Computed values

We ran DFT-LDA on InAlHgSe₄ (I4̄) and found that its hole effective mass mh* harmonically averaged over directions is 0.200 mₑ and its ΔH_mix relative to HgIn₂Se₄ (I4̄) and HgAl₂Se₄ (I4̄) is 3.027 meV atom⁻¹.
We ran r2SCAN meta-GGA on Al₄As₂PSb (I4̄) and found that its hole effective mass mh* harmonically averaged over directions is 0.283 mₑ.
We ran DFT (PBEsol) on CaSrGe₂TeS₃ (Pm) (remark: doubtful) and found that its hole effective mass mh* harmonically averaged over directions is 1.273 mₑ.
We ran DFT (PBEsol) on RhLaH₆ (R3̄m) and found that its hole effective mass mh* harmonically averaged over directions is 0.392 mₑ, its Hill shear modulus is 47.49 GPa, its Hill-averaged Young's modulus is 116.7 GPa, its elastic stiffness constant C11 is 152.4 GPa and its elastic stiffness constant C12 is 40.18 GPa.
When Sn₂SrBaN₄ (I4̄) is calculated with DFT (PBEsol), the hole effective mass mh* harmonically averaged over directions is 0.956 mₑ, the Hill shear modulus is 30.25 GPa, the Hill-averaged Young's modulus is 81.38 GPa, the highest Γ-point phonon frequency of the simulation cell is 652.2 cm^-1, the νH is 0.345 and the longitudinal acoustic velocity (polycrystalline average) is 4.558 km s⁻¹.
We ran HSE06 hybrid DFT on AlScF₆ (Fm3̄m) (remark: doubtful) and found that its hole effective mass mh* harmonically averaged over directions is 2.888 mₑ.
When ZnPb₅S₃Se₃ (R3) is calculated with DFT (PBEsol), the hole effective mass mh* harmonically averaged over directions is 0.367 mₑ.
We ran AM05 on PbSrO₃ (I4/mcm) (remark: doubtful: the gap is so narrow that the bands may be inverted) and found that its hole effective mass mh* harmonically averaged over directions is 1.014 mₑ.
We ran r2SCAN+D3(BJ)-ATM on CdZn₃Ba₂O₆ (C2) (remark: doubtful) and found that its hole effective mass mh* harmonically averaged over directions is 1.037 mₑ.
We ran optB88-vdW on RbCsH₂ (R3m) and found that its hole effective mass mh* harmonically averaged over directions is 0.836 mₑ, its Hill shear modulus is 7.92 GPa, its Hill-averaged Young's modulus is 19.50 GPa, its elastic stiffness constant C11 is 22.12 GPa and its elastic stiffness constant C12 is 8.49 GPa.
We ran DFT (PBEsol) on Mg₂HgBeS₄ (R3m) and found that its hole effective mass mh* harmonically averaged over directions is 0.481 mₑ, its Hill shear modulus is 18.02 GPa, its Hill-averaged Young's modulus is 49.34 GPa, its elastic stiffness constant C11 is 83.94 GPa and its elastic stiffness constant C12 is 44.91 GPa.
We ran r2SCAN+D4 on AgCaCl₃ (P3̄1m) (remark: doubtful) and found that its hole effective mass mh* harmonically averaged over directions is 1.405 mₑ.